- TlC$_8$F [P3]: r2SCAN+rVV10 shear modulus μ 74 GPa, elastic modulus 180 GPa
- IrOsSbTe$_3$ [P2$_1$]: r²SCAN shear modulus μ 93 GPa, elastic modulus 227 GPa